DFT (r2SCAN) run on CaZnGa4 (Cmcm) finished: interband ε_2 at 3 eV = 14, interband ε_2 at 5 eV = 4.3
DFT (r2SCAN) run on tetragonal La5Ir2Au (I4/mcm) finished: plasma energy ħω_p = 2.45 eV, square root of the mean-square Fermi velocity = 2.37 ×10⁵ m/s, figure of merit ρ_0λ = 21.9 ×10⁻¹⁶ Ω m², minimum plasma frequency = 2.34 eV, largest principal plasma frequency = 2.50 eV, resistivity × MFP along the best axis = 21.3 ×10⁻¹⁶ Ω m²
DFT (r2SCAN) run on hexagonal LaIr2P (P6222) finished: interband ε_2 averaged over 800–2500 nm = 18
r²SCAN+rVV10 run on tetragonal ordered SnTe0.2Se0.8 (I4) finished: tin 5s occupation number per atom = 1.9, barycentre of the filled part of the Sn 5s band referenced to the valence band edge E_v = -6.24 eV, tin 5p occupation number per atom = 1.8, tellurium 5s occupation number per atom = 1.8, barycentre of the filled part of the Te 5s band referenced to the valence band edge E_v = -11.68 eV, tellurium 5p occupation number per atom = 4.3